r²SCAN predicts that glassy 61.1SiO2–25.7La2O3–13.2Al2O3 (mol%) (remark: a learned potential made the glass) has a formation energy of -3.296 eV/atom. r²SCAN predicts that amorphous Mg63Si37 oxynitride with 8% N (remark: a learned potential made the glass) has a formation energy of -2.753 eV/atom. r2SCAN+D3 gives glassy Ge26Se55.5S18.5 (remark: a learned potential made the glass) a formation energy of -0.160 eV/atom. r2SCAN+D3 gives glassy Ga10Ge6S84 (remark: a learned potential made the glass) a formation energy of -0.139 eV/atom. r2SCAN+D3 predicts that glassy Ge40Ga5S28.6Te26.4 (remark: a learned potential made the glass) has a formation energy of -0.129 eV/atom.